{"formula": "CaRhSn", "sg": "P4/nmm", "xc": "DFT (PBEsol)", "volume [Å³/atom]": 23}
{"formula": "Al1 As3 Ga3 P1", "sg": "P3m1, no. 156", "case": "-2% (0001) biaxial strain", "xc": "AM05", "volume [Å³/atom]": 21}
{"formula": "Al7 As3 P2 Sb2", "sg": "R3m, no. 160", "xc": "r2SCAN meta-GGA", "volume [Å³/atom]": 24}
{"formula": "Mg2 Mo1 Pt3", "sg": "P4/mmm, no. 123", "xc": "DFT (PBEsol)", "volume [Å³/atom]": 15}